First-principles data

With HSE06@PBE, we obtain for the (100) face of SnZnO3 in #12 (19.0 Å thick film) a calculated VBM–CBM gap of 2.3 eV. Experiment gives SnZnO3 (phase not stated) a band gap of 3.5 eV (1e+20 carriers per cm³).

With DFT-PBEsol, we obtain for the (11-20) face of YLa in #187 (5.4 Å thick film) a calculated VBM–CBM gap of 0.0 eV. Measurements on bulk YLa (phase not stated) find a band gap of 0 eV (a metal, no gap).

With PBE+rVV10L, we obtain for Ta2O5 in #8 a calculated VBM–CBM gap of 3.1 eV. When Ta2O5 (phase not stated) is measured, the band gap is 3.9 eV.

With LAK, we obtain for the (110) face of zinc blende Si0.5Sn0.5 (12.7 Å thick hydrogen-passivated film) a calculated VBM–CBM gap of 1.5 eV.

With DFT-PBE, we obtain for SnHfS3O in #8 a calculated VBM–CBM gap of 0.3 eV.

Calculations on fluorite-type SrCl2 in #225 with HSE06@PBE yield a calculated VBM–CBM gap of 6.5 eV. As measured, it has a band gap of 7.5 eV.

Calculations on Sc3Th in #221 with DFT (LDA) yield a calculated VBM–CBM gap of 0.0 eV.

Calculations on the (11-20) face of BiSnCu2 in #187 (6.4 Å thick film) with DFT-PBEsol yield a calculated VBM–CBM gap of 0.0 eV.

With DFT-PBE, we obtain for hexagonal NbSi2 a calculated VBM–CBM gap of 0.0 eV. Experimentally, NbSi2 (P6222) has a band gap of 0 eV (a metal, no gap).

With PBE+U, we obtain for CuNaCl2 in #156 a calculated VBM–CBM gap of 2.2 eV.

Calculations on a sheet of 3R-NbSe2 in R3m (3 layers) with rev-vdW-DF2 yield a calculated VBM–CBM gap of 0.0 eV. As measured, bulk NbSe2 (P63/mmc) has a band gap of 0 eV (a metal, no gap).

With HSE06@PBE, we obtain for Sn2SiGeO8 in #71 a calculated VBM–CBM gap of 2.9 eV.

With DFT-PBEsol, we obtain for the (010) face of ZnBeSTe in #8 (7.7 Å thick film) a calculated VBM–CBM gap of 2.3 eV.

With PBE+D3(BJ), we obtain for an atomically thin sheet of VHfSe4 in #10 (2L) a calculated VBM–CBM gap of 0.0 eV.

Calculations on WSTe in #160 with HSE06+D3(BJ) yield a calculated VBM–CBM gap of 0.9 eV.

Calculations on the (100) face of Zn4ScNaN4 in #10 (5.8 Å thick film) with PBE0 yield a calculated VBM–CBM gap of 2.5 eV.